{"formula": "RuF₄ on Al-terminated RuAl(100) with 7.4 C atoms per nm² preadsorbed", "case": "in-plane cell area 1.07 nm²", "xc": "rev-vdW-DF2", "remark": "the surface itself rearranges; the layer rearranges into a lower form than its reference; the layer has a lower arrangement that the search missed; the search may have missed a lower arrangement of the layer", "Bader charge on the adsorbate (net) [e]": -2.10, "adsorbate-induced work function change [eV]": -0.04, "largest harmonic frequency of the adsorbed species [cm^-1]": 460}
{"formula": "Al(CH₃)F₂* fragmentation step giving AlF₂* + CH₃* on a CoAl(110) slab with an Al/Co mixed termination", "xc": "RPBE//rev-vdW-DF2", "remark": "no saddle, as the path falls straight to the products", "proposed-path barrier height above the adsorbed initial state [eV]": 0.34, "peak energy of the proposed reaction pathway with respect to the gaseous reactant [eV]": -0.61}
{"formula": "intermediate of the gas-phase reaction C6H5NH2 + SiCl(OSiH3)3 → HCl + Si(OSiH3)3(NHC6H5)", "case": "singlet, whose only reacting bonds are the old H-N and the new Si-N; second reactant: a molecular model of a chloride; surface modeled: silica", "xc": "ωB97M-V//ωB97X-D3(BJ)", "remark": "not checked against measurements", "enthalpy relative to the separated reactants at 298 K [kJ mol⁻¹]": 9.6}
{"formula": "gaseous Hacac", "case": "name: acetylacetone (enol)", "xc": "ωB97X-D3(BJ)", "minimum bond length d_min(C–H) [Å]": 1.090, "maximum C–H bond length [Å]": 1.101, "length of the shortest C-C bond [Å]": 1.371, "greatest internuclear distance between two C atoms bonded to each other [Å]": 1.511, "minimum bond length d_min(C–O) [Å]": 1.244, "maximum C–O bond length [Å]": 1.325}
{"formula": "clean Ge(111)-(2×2) with adatoms", "case": "reaction SiHCl3(g) → SiHCl2* + Cl* (dissociative adsorption; SiHCl2 goes to the Ge adatom and Cl to the Ge rest atom) at an adatom and the nearest rest atom (bare Ge and bare Ge), A = 1.66 nm² per surface cell", "xc": "rev-vdW-DF2//r2SCAN+rVV10", "remark": "not checked against measurements", "reactant adsorption energy (negative if bound) [eV]": -0.41, "E_rxn (product vs. separated reactants) [eV]": -0.57}
{"formula": "β-Si₃N₄(0001) with surface densities of 6.0 nm⁻² for NH₂ and 6.0 nm⁻² for NH", "case": "band of the N-H stretch of weakly hydrogen-bonded NH bonded to two Si (9 modes per cell), in-plane cell area of 1.5 nm²", "xc": "rev-vdW-DF2", "average length of the stretching bonds [Å]": 1.032}
{"formula": "amorphous In-Ga-O with In:Ga = 1:1", "case": "O atom (of a hydroxyl; neighbours In at 2.17 Å (which has 5 O), In at 2.34 Å (6 O), In at 2.59 Å (7 O); H at 0.980 Å; 0.98 Å from the defect) at interstitial H (charge +1; as a hydroxyl; nearest metals In at 2.7 Å, In at 2.7 Å, In at 2.9 Å, Ga at 2.9 Å and In at 3.0 Å)", "xc": "HSE06 on r2SCAN geometries", "remark": "such values missed their lab check; a learned potential made the glass", "¹⁷O NMR quadrupolar coupling parameter C_Q [MHz]": -5.18, "quadrupolar asymmetry parameter ηQ": 0.09}
{"formula": "clean W(110) surface", "case": "reaction [C2H5S]* + HfCl4 → Cl* + [C2H5S]HfCl3 at a full inhibitor layer of diethyl disulfide (bound by Et2S2 → 2 C2H5S*; 2.7 per nm²), lateral cell area 1.48 nm², under 10 Pa of gas", "xc": "transition-state theory on optB88-vdW//r2SCAN+rVV10", "remark": "not checked against measurements; with estimated vibrations", "Ea,des of the gaseous product at 250 °C (Arrhenius) [eV]": 1.19, "log10(k_des/s⁻¹) of the gaseous product at 250 °C": 8.2}